Simulation summary

C<sub>10</sub>H<sub>8</sub>N<sub>6</sub> [P2<sub>1</sub>/c, No. 14] (+2.25% shear strain between [100] and [010]) was studied in SCAN0, where its calculated smallest direct gap equals 5.214 eV. Within PET-MAD-S 1.6 (machine-learned potential), Rb<sub>2</sub>LiCdF<sub>6</sub> [Fm-3m, No. 225] is found to have a volume of 14.8 Å³/atom. Within DFT-HSE06, Be4ZnTe5 [I-4m2] is found to have a mean electron mass of 0.39 m_e. Within SevenNet-0 (machine-learned potential), Lu<sub>2</sub>ZrTaN<sub>4</sub> [P2/m, No. 10] is found to have a shear modulus (Hill average) of 93.43 GPa, a Young's modulus (Hill average) of 246.1 GPa, a Poisson's ratio (Hill average) of 0.317, a longitudinal speed of sound in a polycrystal of 5.495 km/s, a transverse speed of sound in a polycrystal of 2.845 km/s and an elastic Debye temperature of 411.9 K.